Task: estimate the a collision-limit estimate on r2SCAN-D4//PBE0-D3(BJ) result for the gas-phase reaction Ru(OAc)3 → Ru(OAc)2 + OAc (remark: not checked against measurements).
Answer: log10 of an upper bound on the high-pressure rate constant in s⁻¹ at 200 °C -15.2, log10 of an upper bound on the high-pressure rate constant in s⁻¹ at 300 °C -9.1 and log10 of an upper bound on the high-pressure rate constant in s⁻¹ at 400 °C -4.8

Q: What does RPBE + transition-state theory with r2SCAN vibrations give for Cu (Fm-3m, #225) (remark: the same calculation in r2SCAN missed its lab check on diffusion in compounds, but not in pure metals)?
A: The activation energy for net-transport (not tracer) diffusion of Cu at 300 °C is 1.68 eV, the log10 D_Cu (cm²/s) at 100 °C, net transport, not tracer is -24.1, the log10 D_Cu (cm²/s) at 300 °C, net transport, not tracer is -16.1 and the log10 D_Cu (cm²/s) at 400 °C, net transport, not tracer is -13.9.

Task: estimate the r2SCAN+rVV10 result for polar orthorhombic HfO₂ (space group 29) with cation-site Y at 6.25% and compensating O vacancies on 1.56% of the O sublattice ((001) film at +1% biaxial strain, one quasi-random Hf30Y2O63 cell).
Answer: volumetric mass density 9.996 g/cm^3 and effective frequency of the polar phonons 294 cm-1

Q: What does PBE0-D3(BJ)//ωB97X-D3(BJ) give for the gas-phase dissociative ionization e⁻ + GaEt2Cl → GaEt2 + Cl⁺ + 2 e⁻ (remark: not checked against measurements)?
A: The thermochemical threshold Eth(0 K) is 17.64 eV.

Q: What does r2SCAN+rVV10//rev-vdW-DF2 give for adsorbed CH₂CHC on the Si termination of C49-TiSi₂(021) (indexed with a < c < b) (remark: the same calculation in rev-vdW-DF2 missed its lab check)?
A: The formation energy ΔEf with respect to gaseous CH₄ and H₂ is 3.24 eV.

Q: What does rev-vdW-DF2 give for bilayer 3R-WSe₂ with stacking sequence AbA-BcB from bottom to top (sites lettered from the bottom, anions in capitals, in an applied vertical field D/ε0, positive upward, atoms held fixed, steps are vacuum above minus below, without the applied field's own drop) (remark: not checked against measurements)?
A: The potential step at an applied field of -2 V/nm is -2320.2 mV, the potential step at an applied field of -1 V/nm is -1186.5 mV, the potential step at an applied field of -0.4 V/nm is -506.8 mV, the potential step at an applied field of 0 V/nm is -53.3 mV, the potential step at an applied field of 0.4 V/nm is 400.1 mV and the potential step at an applied field of 1 V/nm is 1079.9 mV.

Task: estimate the HISS result for F_O in low-density a-InGaZnO₄ (4.75 g/cm³) (at an O site originally bonded to Ga at 1.82 Å, In at 2.07 Å, In at 2.17 Å) (remark: a learned potential made the glass; not checked against measurements; one site in one model).
Answer: charge-state transition level (+/-) under the CBM 0.27 eV

Q: What does DFT-PBEsol give for Al₂O₃ (R-3c, #167) (corundum-type structure, in tension along [2-1-13], other stresses relaxed) (remark: the same calculation in r2SCAN missed its lab check)?
A: The tensile σ_ideal (first true-stress peak) is 26.1 GPa.